Computed values

Within r2SCAN, interstitial H next to interstitial H in beta-Si3N4 (P63/m) (charge 0, C3h symmetry, atom: one of the defect's two H, with 1 H as neighbours) is found to have a single-atom (Einstein) wavenumber (stiffest axis, with all other atoms held) of 3160 cm-1, a single-atom (Einstein) wavenumber (middle axis, with all other atoms held) of 582 cm-1 and a single-atom (Einstein) wavenumber (softest axis, with all other atoms held) of 577 cm-1.

Within PBEsol on HSE06 geometries, a nitrogen self-interstitial (N_i) in wurtzite AlN (P63mc, hexagonal) (charge -2, spin 1/2, about Cs symmetry, nucleus: Al with 5 N at 1.92 to 2.06 Å, 1.97 Å from the atom with the most spin) (remark: this charge is never the stable one) is found to have a net spin on the atom (in its Voronoi cell) of 0.019 electrons.

adsorbed Mo(CH3NCH2) on Si-terminated Mo5Si3(110) was studied in rev-vdW-DF2, where its shortest bond from adsorbate Mo to surface Si equals 2.39 Å, its shortest bond from adsorbate Mo to surface Mo equals 2.66 Å, its shortest bond from adsorbate C to surface Mo equals 2.24 Å, its shortest bond from adsorbate N to surface Mo equals 2.15 Å, its longest C-H bond length within the adsorbate equals 1.11 Å and its Mo-N bond length within the adsorbate equals 2.13 Å.

A Zn atom (bonded to 4 O; 3.94 Å from the defect) at interstitial H (charge +1; as a hydroxyl; nearest metals Zn at 2.3 Å, Zn at 2.4 Å, Ga at 2.5 Å, Zn at 2.5 Å and Zn at 2.6 Å) in amorphous Ga-Zn oxide (Ga:Zn = 1:2) was studied in r2SCAN (remark: not checked against measurements; a learned potential made the glass; without the cell's charged background, about 0.2 eV higher per unit of positive charge; with the core hole its sign may differ), where its initial-state Zn 1s binding-energy shift (relative to its element's mean in the defect-free film) equals -0.06 eV and its initial-state Zn 1s binding-energy shift (relative to the same atom without the defect) equals 0.12 eV.

the aqueous equilibrium [Zr(OH)(H2O)6]³⁺ + H2O ⇌ [Zr(OH)2(H2O)6]²⁺ + H⁺ was studied in r2SCAN-D4/SMD//B3LYP-D4 with 12 explicit outer waters (remark: the same calculation in ωB97M-V/SMD missed its lab check; the method's mean absolute error on like measurements is 2.6 log units; a structure keeps a stray imaginary mode), where its pKa at 25 °C equals 0.4.

Within r2SCAN+rVV10, the etch step (*Si)(*SiH)2SiH + HBr(g) → (*Si)(*SiH)SiHBr + *SiH2 (HBr breaking the Si-Si chain bond) on (110)-oriented silicon in which every top surface atom carries one H atom (1.25 nm² supercell) (remark: its k-points omit Γ, so the gap may be too wide) is found to have a calculated gap of the thin slab with its surface states (before the step) of 2.07 eV, a calculated gap of the thin slab with its surface states (at the transition state) of 1.92 eV and a calculated gap of the thin slab with its surface states (with the products adsorbed) of 2.05 eV.

Within ωB97M-V without VV10//ωB97X-D3(BJ), gaseous InO(OH) (name: hydroxooxoindium) (remark: not checked against measurements) is found to have a mean static electronic polarizability of 6.45 Å³.

the dissociation step AlH(N(CH3)3)(ad) → AlH(ad) + N(CH3)3(ad) on the W(110) slab was studied in rev-vdW-DF2 (remark: this method puts whole depositions too far uphill), where its reaction energy (each species adsorbed separately) equals 0.47 eV.

the gas-phase dissociation CuCl(py) → Cu(py) + Cl (py: pyridine) was studied in ωB97M-V//ωB97X-D3(BJ) (remark: not checked against measurements), where its bond dissociation energy at 0 K equals 5.06 eV.

An In atom (bonded to 5 O; to 6 O without the defect; 2.07 Å from the defect) at an O vacancy (charge 0; the missing O was bonded to 1 In, 1 Ga and 1 Zn; nearest metals Zn at 1.5 Å, Ga at 1.7 Å, In at 2.1 Å, Ga at 2.9 Å and Zn at 3.5 Å) in amorphous InGaZnO_x (In/Ga/Zn molar ratio 2/1/1) was studied in r2SCAN (remark: such values missed their lab check, which had only other elements; a learned potential made the glass; the sign means little, as η is near 1), where its quadrupole coupling C_Q of ¹¹⁵In equals -199 MHz and its field-gradient asymmetry η equals 0.98.

Within scalar-relativistic r2SCAN, a free pair of neutral carbon and indium atoms (minimum-energy electronic state among those found) is found to have a highest occupied orbital energy (1 Å apart) of -6.17 eV, a highest occupied orbital energy (1.1 Å apart) of -6.17 eV, a highest occupied orbital energy (1.2 Å apart) of -6.07 eV, a highest occupied orbital energy (1.3 Å apart) of -5.88 eV, a highest occupied orbital energy (1.4 Å apart) of -5.65 eV and a highest occupied orbital energy (1.5 Å apart) of -5.41 eV.

Within RPBE//rev-vdW-DF2, Ti(N(CH3)2)2N adsorbed on N/Ti-terminated TiN(100) (remark: the same calculation in rev-vdW-DF2 missed its lab check) is found to have a formation energy (against Ti(s), CH4(g), NH3(g) and H2(g)) of 3.53 eV.